(111)-oriented antifluorite magnesium methanide surface, 15.7 Å slab
functional: BEEF-vdW
surface energy σ: 0.94 J m-2

Sn2Si9C (P3m1, trigonal), neutral Si self-interstitial, relative to the pure elements, supercell of 36 atoms
functional: TM
remark: doubtful: it includes the strain energy of another functional's geometry
E_form: 1.62 eV

UBi2 (P4/nmm), (100) surface, 11.0 Å film
functional: DFT-LDA
remark: not the ground state
electron work function: 4.12 eV

(010)-oriented GaAlS2Se surface (Cm, monoclinic), 11.2 Å slab
functional: HISS
conduction band minimum below the vacuum level: 3.75 eV

PtNi3Al6 (P3m1)
functional: MACE-MPA-0 (machine-learned potential)
volume: 14.5 Å³ per atom

CaNiPN, thin (100)-oriented layer, ca. 7 Å thick, in the ordered crystal's own setting
functional: SCAN+rVV10
electron work function: 3.36 eV

Cu2Al3 (P-3m1), (11-20) surface, 8.2 Å film
functional: r2SCAN meta-GGA
avg. NN distance rNN: 2.471 Å
film thickness (nucleus to nucleus): 6.518 Å
shortest nearest-neighbor distance: 2.450 Å

A15 Ta3Au, substitutional Ru on the Au site, 1-in-8 replacement
functional: DFT (PBEsol)
energy of substitution: -0.97 eV

NbSnS3Se (Ima2, orthorhombic)
functional: DFT (PBEsol)
formation energy per atom: -0.66 eV/atom

NbGaF6 (P312, trigonal), neutral Ga self-interstitial, 24 atoms per supercell
functional: HISS
remark: doubtful: differences from other cells or methods may come from unequal k-meshes, smearings or other settings
largest local magnetic moment (spin contribution): 0.553 μ_B

Ga2Se5 (C2/m, monoclinic)
functional: HSE06+D3
volume: 25.9 Å³ per atom

Mg6GaO8 (Fm-3m, cubic), neutral O vacancy (5-fold site), relative to the pure elements, supercell of 30 atoms
functional: DFT (PBEsol)
E_form: 0.64 eV

(110)-oriented Zr5Ti4Ir4 surface (I4/m, tetragonal), 22.4 Å slab
functional: HSE06 hybrid DFT
remark: doubtful: it includes the strain energy of another functional's geometry
surface energy σ: 2.28 J m-2

ordered Sn0.5Si1.5GeC (Fmm2, orthorhombic)
functional: r2SCAN meta-GGA
remark: doubtful: the k-mesh, or the interpolation on it, may be too coarse
unit cell dimension a: 6.385 Å
cell parameter along the b axis: 7.755 Å

Cr3Pt3Au2 (Cmmm)
functional: PET-OMat-S (machine-learned potential)
remark: not the ground state; doubtful: the cell and its end members may not have kept one structure
enthalpy of mixing ΔH_mix from the Cmmm end members Cr3Pt5 and Cr3Au5: 50.16 meV atom⁻¹

PdNiSn2 (P-3m1, trigonal)
functional: HSE12s
calculated band gap: 0.00 eV

(11-20)-oriented Ru4RhNi surface (P3m1, trigonal), 8.0 Å slab
functional: HSE06 hybrid DFT
electron work function: 4.38 eV

CaRuGa2 (Pnma, orthorhombic)
functional: DFT (PBEsol)
bulk modulus B0: 97 GPa

Ca2LaCu4Ga2 (C2/m, monoclinic), neutral Ga vacancy, 27 atoms per supercell
functional: r2SCAN+rVV10
electronic density of states near the Fermi level (within about 0.4 eV): 0.562 states/eV per atom

Zr3Ta5C8 (Cm, monoclinic), neutral Zr on the Ta site (site 3 of 5), relative to the pure elements, supercell of 48 atoms
functional: DFT (PBEsol)
E_form: -0.51 eV

Ni3InSnSe2 (R-3m, rhombohedral), substitutional P on the Se site, 1-in-8 replacement
functional: MACE-MPA-0 (machine-learned potential)
energy of substitution: 0.06 eV

TiCr3C2N2 (C2/m, monoclinic)
functional: r2SCAN meta-GGA
volume: 8.6 Å³ per atom

SrAg2Al2 (P4/nmm, tetragonal)
functional: PET-MAD-S 1.6 (machine-learned potential)
volume: 22.1 Å³ per atom

AlSbSe4 (C2/m, monoclinic), neutral Al self-interstitial, relative to the pure elements, supercell of 36 atoms
functional: r2SCAN+D3(BJ)-ATM
remark: doubtful: it includes the strain energy of another functional's geometry
E_form: -2.64 eV